When germanium disulfide in I-42d, No. 122 is calculated with Boltzmann equation in r2SCAN, the share of the lattice thermal conductivity that is tunnelling between modes at 300 K by the Boltzmann equation in r2SCAN is 1.01 %, the ratio of the best direction's lattice thermal conductivity to the worst's at 300 K by the Boltzmann equation in r2SCAN is 1.37, the lattice thermal conductivity in its worst direction at 300 K by the Boltzmann equation in r2SCAN is 6.55 W/(m K), the mean width of the phonons, as a share of their frequency, at 300 K by the Boltzmann equation in r2SCAN is 0.63 % and the mean lattice thermal conductivity at 300 K by the Boltzmann equation in r2SCAN is 7.36 W/(m K).

We ran HSE06 on Au₃GeP₇ in P2₁/m, No. 11 and found that its free path beyond which half of the heat is carried at 300 K by the Boltzmann equation in HSE06 is 43.1 nm and its share of the heat-carrying phonons' scattering that is by four-phonon collisions at 300 K by the Boltzmann equation in HSE06 is 12.2 %.

When WGd₆O₁₂ in R-3, No. 148 is calculated with HSE06, the volume is 14.1 Å³ per atom.

We ran r²SCAN on the (001) surface of Mg5Rh6Ge in Immm and found that its surface energy is 1.71 J/m².

We ran r2SCAN+DMFT at 600 K with a fixed double counting on Heusler Co2MnSi in Fm-3m and found that its paramagnet's power factor at 600 K by DMFT is 3.7 μW/(cm K²) and its paramagnet's electronic thermal conductivity at 600 K by DMFT is 9.3 W/(m K).

When the Al₄Mo₂Zr(321) surface in I4/mmm, No. 139 is calculated with r²SCAN, the surface energy is 2.15 J/m².

We ran r²SCAN on Sn₃Au₃K in Pmmn, No. 59 and found that its width of the hyperbolic range of photon energy is 0.00 eV, its chroma C* is 1.7, its lightness L* is 84, its redness a* is 2, its yellowness b* is 0.0 and its least plasma energy over polarisations is 3.71 eV.

We ran r2SCAN+rVV10 on GaInTl₂Te₄ in I-42m, No. 121 and found that its shear modulus is 15.7 GPa and its Young's modulus is 39.7 GPa.

We ran HSE06 on double perovskite Cs2NaMoCl6 in Fm-3m and found that its largest atomic moment is 2.09 μB, its magnetisation is 0.00 T and its lead of parallel spins over the best other order is -2 meV per magnetic atom.

We ran r²SCAN on Cs2ZnBr4 in Pnma and found that its energy of formation is -1.69 eV per atom.

When PtHo₂Br₂ in R-3m, No. 166 is calculated with rev-vdW-DF2, the density is 8.33 g/cm³, the energy above competing phases is 16 meV/atom and the states at Fermi level is 0.19 per eV per atom.

When AlY₂Te in Cmcm, No. 63 is calculated with r2SCAN+rVV10, the bulk modulus is 67 GPa.